First-principles data

| compound | case | theory | remark | result |
|---|---|---|---|---|
| heavily aluminum-doped 4H-SiC (P6_3mc) with 1.56% silicon-site substitution (7.6×10²⁰ cm⁻³) | neutral dopant in a periodic supercell, hexagonal site with 4 C neighbors, undoped r2SCAN lattice parameters, 3m site symmetry, without SOC | LAK on r2SCAN geometries | the same calculation in HSE06 missed its lab check; another form is close in energy, and other methods may prefer it | Drude effective mass for an equal density of holes in the rigid bands of the undoped host 1.09 m_e; unscreened ħω_p (undoped host, rigid bands, same hole concentration) 0.978 eV |
| 2H-WSe2 (P63/mmc) doped on the Se site to As/(As + Se) = 6.25% (2.0×10²¹ cm⁻³) | layered bulk, neutral dopants in a periodic supercell, undoped r2SCAN+rVV10 lattice parameters, without SOC | r2SCAN on r2SCAN+rVV10 geometries | the same calculation in HSE06 missed its lab check | Drude effective mass for an equal density of holes in the rigid bands of the undoped host 0.904 m_e; unscreened ħω_p (undoped host, rigid bands, same hole concentration) 1.75 eV |
| heavily phosphorus-doped 4H-SiC (P6_3mc) with 0.781% silicon-site substitution (3.8×10²⁰ cm⁻³) | r2SCAN cell dimensions of the dopant-free crystal, periodic neutral dopants, k site 4-fold coordinated by C, local point group 3m, spin-orbit effects excluded | LAK on r2SCAN geometries | the same calculation in HSE06 missed its lab check; another form is close in energy, and other methods may prefer it | optical effective mass for the same electron doping modeled by a rigid Fermi-level shift in the undoped host 0.422 m_e; ħω_p (unscreened, undoped host in the RBA, equal electron density) 1.11 eV |
| 2H-WS2 (P63/mmc) with Cl on 2.08% of the S sites (7.7×10²⁰ cm⁻³) | bulk layered crystal, periodic array of neutral dopants, at the undoped r2SCAN+rVV10 lattice, no spin-orbit coupling | r2SCAN on r2SCAN+rVV10 geometries | the same calculation in HSE06 missed its lab check; the sampled k-points may miss some valleys | optical mass m_opt with the donors replaced by host atoms and jellium at the same free-electron count 0.621 m_e; unscreened plasma frequency of the undoped host with the same number of electrons in a jellium background 1.30 eV |
| 2H-WSe2 (P63/mmc) with P on 1.56% of the Se sites (5.0×10²⁰ cm⁻³) | bulk layered crystal, periodic array of neutral dopants, at the undoped r2SCAN+rVV10 lattice, no spin-orbit coupling | r2SCAN on r2SCAN+rVV10 geometries | the same calculation in HSE06 missed its lab check; the sampled k-points may miss some valleys | optical effective mass of the undoped host with the same number of holes in a jellium background 0.889 m_e; unscreened plasma energy of the pristine host with as many holes and a uniform compensating background charge 0.884 eV |
| heavily doped Si (Fd-3m) with Te substituting for 1.85% of the host atoms (9.2×10²⁰ cm⁻³) | periodic charge-neutral doping, pristine r2SCAN lattice constants, SOC not included | TASK on r2SCAN geometries | the same calculation in HSE06 missed its lab check | optical effective mass for the same electron doping modeled by a rigid Fermi-level shift in the undoped host 0.361 m_e; ħω_p (unscreened, undoped host in the RBA, equal electron density) 2.65 eV |
| Si-site-doped SiGe (F-43m) with 8.7×10²⁰ Sb atoms per cm³ (3.7% of that sublattice) | long-range-ordered alloy, regularly spaced neutral dopants, constrained to the pristine r2SCAN cell, no SO coupling | DFT (r2SCAN) | the same calculation in HSE06 missed its lab check | optical effective mass for the same electron doping modeled by a rigid Fermi-level shift in the undoped host 0.377 m_e; ħω_p (unscreened, undoped host in the RBA, equal electron density) 1.78 eV |
| 3C-SiC (F-43m) at a substitutional Bi doping level of 7.6×10²⁰/cm³ (1.56% of Si sites) | periodic charge-neutral doping, pristine r2SCAN lattice constants, SOC not included | LAK on r2SCAN geometries | the same calculation in HSE06 missed its lab check | optical effective mass for the same electron doping modeled by a rigid Fermi-level shift in the undoped host 0.352 m_e; ħω_p (unscreened, undoped host in the RBA, equal electron density) 1.72 eV |